Simulation summary

the reaction MoBr4* + Al* → MoBr3* + AlBr* on Mo(110)
functional: harmonic transition-state theory on RPBE//rev-vdW-DF2
remark: close to its periodic image, so may depend on the cell's size; a reactant or product has no intact minimum; further bonds break past the saddle
log10 of the forward rate coefficient in s⁻¹ per surface site at 200 °C, for unit coverages of the reactants: 8.0
log10 of the forward rate coefficient in s⁻¹ per surface site at 300 °C, for unit coverages of the reactants: 8.8
log10 of the forward rate coefficient in s⁻¹ per surface site at 400 °C, for unit coverages of the reactants: 9.4

surface reaction Ru(cyclo[CH2CHCHCHCHCH])(C6H6)_ads → Ru(C6H6)_ads + cyclo[CH2CHCHCHCHCH]_ads on Ru(10-11)
functional: harmonic transition-state theory on rev-vdW-DF2
remark: this method missed its lab check on barriers
log10 of the forward rate coefficient in s⁻¹ at 200 °C: 10.5
log10 of the forward rate coefficient in s⁻¹ at 300 °C: 11.0
log10 of the forward rate coefficient in s⁻¹ at 400 °C: 11.3
log10(k_rev/s⁻¹) at 300 °C, per site at unit coverages: 8.8